Simulation summary

TcZnSn4 (space group I4/mcm) by r²SCAN => ratio of the second-largest to the largest principal plasma energy 0.55, α_sol (flat surface) 48 %, daylight transmittance at a film thickness of 200 nm 0.00 %, plasmonic FOM (−Re ε/Im ε) at 555 nm 0.00, reflectance at 555 nm 57 %, ΔR between polarizations at 555 nm 2 points